Compound & Space group & Case & Method & Magnetic moment [μB/atom] \\
\hline
MnSe & P-3m1 & -2% biaxial strain in the (0001) plane & mTASK & 0.00 \\
Fe4Co2PdNi & P4mm & - & PBEsol & 1.91 \\